Computed values

- SiO2 film on the Si(001) substrate, Si dangling bond (backed by three O) with As in place of the Si (charge 0; 3.0 Å into the amorphous SiO2 from the interface; nearest its centre are As at 0.0 Å, O at 1.8 Å and O at 1.8 Å) in a stack: PBEsol on HSE06 geometries (remark: atoms' shifts narrowly missed their lab check; one small model of the interface) defect-induced O 1s core-level binding energy shift (initial-state approximation, mean of 2 atoms at 1.8 Å from the defect centre, lower-valued of 2 groups there) 0.03 eV, defect-induced O 1s core-level binding energy shift (initial-state approximation, single atom at 1.8 Å from the defect centre, higher-valued of 2 groups there) 0.15 eV, defect-induced chemical shift of the silicon 2p binding energy (initial state, one atom, lower-valued of 2 environments at 3.2 Å from the defect centre) -0.09 eV, defect-induced Si 2p core-level binding energy shift (initial-state approximation, single atom at 3.2 Å from the defect centre, higher-valued of 2 groups there) -0.01 eV, change in initial-state Si 2p binding energy caused by the defect at one atom 3.3 Å from its centre -0.04 eV, change in initial-state O 1s binding energy caused by the defect at one atom 3.5 Å from its centre -0.01 eV
- amorphous SiO2 surface with a free OH density of 1.4 nm⁻², one impact of a neutral 5 eV H atom, incident along the normal, aimed at a point 0.1 Å from the highest Si atom, on a line that passes 1.28 Å from O at the top and 1.96 Å from H 0.1 Å above the top, slab at 0 K, at the moment of the greatest force on the projectile: r2SCAN molecular dynamics (remark: one trajectory, not a mean; a learned potential made the glass) force on the bombarding species 16.8 eV/Å, distance r from the incident particle to the nearest Si atom 1.13 Å, projectile depth coordinate measured from the host's highest atom (positive into the solid) -0.14 Å, E_k(projectile) 0.42 eV